Simulation summary

MgCdZn2O4 (Pm) was studied in MACE-MPA-0+D3(BJ) (machine-learned potential), where its formation energy equals -1.77 eV per atom.

Within PBEsol, a (10-10) surface slab of palladium (Pd) (roughly 9 Å in thickness, outermost Pd sites occupied by Ni) is found to have a calculated band gap of 0.00 eV.